{"formula": "fluorinated α-Al2O3(0001), with 15.3 bridging F per nm²", "case": "recoil ejection of AlF from the surface, kick along the outward normal to the group AlF as a whole with ligands that it shared with its neighbours, which has 3 Al-O, 2 Al-F and 1 F-Al bonds to the surface and whose Al lies 0.84 Å below the highest atom, 1.37 nm² cell at 0 K", "xc": "r2SCAN molecular dynamics", "remark": "not checked against measurements", "estimated outward kinetic energy of the ejected AlF₃ after a recoil of 12.36 eV [eV]": 3.50, "estimated outward kinetic energy of the ejected AlF₃ after a recoil of 19.74 eV [eV]": 7.72}